DFT (r2SCAN) run on MgInAlO4 (Imma) finished: lowest zone-center optical phonon frequency (negative if imaginary) = 109.2 cm⁻¹, lattice thermal conductivity (κ_xx + κ_yy + κ_zz)/3 at room temperature = 16.75 W/mK, Tr(κ_L)/3 at room temperature with zero isotopic mass variance = 16.84 W/mK